DFT results

| compound | case | method | remark | result |
|---|---|---|---|---|
| fluorinated monoclinic HfO2(001), with 7.6 bridging F per nm², then modified (added HF: 5.7 per nm²) | recoil ejection of H2O from the surface, kick along the outward normal to the group H2O as a whole, which has 1 O-Hf bond to the surface and whose O lies 0.31 Å below the highest atom, 1.06 nm² cell at 0 K | HSE06 on r²SCAN geometries | not checked against measurements | frozen-atom removal energy (to take neutral H2O far away with every atom frozen) 1.55 eV |
| reaction CH3CC* → CH2CC* + H* on Al-terminated D023-ZrAl3(110) | - | r²SCAN+rVV10//rev-vdW-DF2 | the same calculation in rev-vdW-DF2 missed its lab check | activation barrier from the adsorbed reactant 1.14 eV |